r²SCAN gives hcp-Ru STGB (10-12)[1-210] with Cl solute (0.69 nm² per solute atom) (remark: this method missed its lab check) a lowest segregation energy, referenced to a substitutional site in bulk Ru (negative values favour segregation) of -1.04 eV.